{"compound": "reduced-density amorphous InGaZnO4 (ρ = 4.75 g cm⁻³)", "system": "O atom (neighbours Zn at 2.01 Å (which has 3 O), Ga at 2.03 Å (3 O), In at 2.16 Å (5 O), In at 2.40 Å (6 O); 2.63 Å from the defect) at an O vacancy holding one H (charge -1; as H on metal; the missing O was bonded to 2 Ga and 1 Zn; nearest metals Zn at 1.7 Å, Ga at 1.7 Å, Ga at 2.9 Å, Ga at 3.5 Å and In at 3.8 Å)", "method": "HSE06 ΔSCF on r2SCAN geometries", "remark": "not checked against measurements; a learned potential made the glass; metals trap two of the electrons, and in HSE06 such forms are almost never as stable as charge +1; without the cell's charged background, about 0.2 eV higher per unit of positive charge", "O 1s core-level binding energy shift relative to the O average in the defect-free film [eV]": -0.39}
{"compound": "H/Ru(0001) (1 ML, fcc hollow)", "system": "O atom (in HO2; bonded to O, and to 2 Ru of the surface) of reacted O2 (turned into HO2 (with H from the slab, on Ru)), coverage 0.99 per nm²", "method": "RPBE ΔSCF on r2SCAN+rVV10 geometries", "remark": "not checked against measurements; other products may be lower", "XPS chemical shift of O 1s vs. O bonded to 2 H in H2O(g) (adsorbate-free surface work function added) [eV]": -3.74}
{"compound": "Al2O3 on SiO2 (both amorphous)", "system": "O atom (bonded to 2 Si at 1.60 to 1.61 Å with an angle of 150°; 2.4 Å from the defect's centre; 6.4 Å into the amorphous SiO2 from the interface) at an O vacancy (charge 0; 5.9 Å into the amorphous SiO2 from the interface) in a stack", "method": "HSE06 ΔSCF", "remark": "atoms' shifts narrowly missed their lab check; one small model of the interface; includes this model's interface dipole", "O 1s chemical shift from the average binding energy in the bulk-like region of the amorphous Al2O3 in the absence of the defect [eV]": 0.39}
{"compound": "amorphous HfO2 layer contacted on both sides by W(110)", "system": "O atom (bonded to 2 Hf at 1.88 to 2.03 Å with an angle of 114°; 3.6 Å into the amorphous HfO2 from the electrode's outer plane) in a stack", "method": "LAK ΔSCF on r2SCAN geometries", "remark": "atoms' shifts narrowly missed their lab check; one small model of the interface; the stack has a lower, rebuilt form; the shift's zero is unsure by a few tenths of an eV", "core-level shift (CLS) of O 1s from its mean binding energy in amorphous HfO2 between 3 and 5.5 Å from the metal [eV]": -0.21}
{"compound": "alpha-Al2O3", "space_group": "R-3c", "system": "vacancy of O next to a vacancy of O, charge +2, atom: O with 4 Al at 1.89 to 1.94 Å, 2.4 Å from the defect", "method": "r2SCAN ΔSCF", "remark": "such values missed their lab check", "O 1s BE shift vs. pristine crystal [eV]": 0.92, "O 1s initial-state CLS vs. defect-free bulk [eV]": 1.14, "final-state term of the O 1s CLS (referenced to the defect-free bulk) [eV]": -0.22}
{"compound": "amorphous In-Ga-Zn oxide (In:Ga:Zn = 2:2:1)", "system": "O atom (of a hydroxyl; neighbours Ga at 1.96 Å (which has 5 O), In at 2.37 Å (5 O), In at 2.40 Å (6 O); H at 0.976 Å; 0.98 Å from the defect) at interstitial H (charge +1; as a hydroxyl; nearest metals Ga at 2.4 Å, In at 2.6 Å, In at 2.7 Å, In at 3.0 Å and Ga at 3.3 Å)", "method": "HSE06 ΔSCF on r2SCAN geometries", "remark": "a learned potential made the glass; includes a lasting rearrangement of the glass; without the cell's charged background, about 0.2 eV higher per unit of positive charge", "O 1s core-level binding energy shift relative to the O average in the defect-free film [eV]": 1.86}
{"compound": "Si(100)-(2×1), with one H on each dimer atom", "system": "O atom (in C5H6F3O2; bonded to C, and to Si of the surface; accepting an H bond from O) of reacted trifluoroacetylacetone (enol) (turned into C5H6F3O2 (with H from the slab, on Si)), coverage 0.85 per nm²", "method": "HSE06 ΔSCF on r2SCAN+rVV10 geometries", "remark": "not checked against measurements; other products may be lower", "core-level O 1s binding-energy shift (relative to O bonded to H and C in gaseous Htfac) [eV]": -2.76}
{"compound": "m-phase HfO2(001) contacted on both sides by Ti3AlC(001)", "system": "O atom (bonded to 3 Hf at 2.05 to 2.19 Å and 1 La at 2.55 Å; bonded to the added La; 4.2 Å into the monoclinic HfO2(001) from the electrode's outer plane) at La on Hf's site (2.8 Å into the monoclinic HfO2(001) from the electrode's outer plane) in a stack", "method": "LAK ΔSCF on r2SCAN geometries", "remark": "atoms' shifts narrowly missed their lab check; one small model of the interface; the stack's own moments are left out", "O 1s BE shift vs. the same atom without the defect [eV]": -0.29}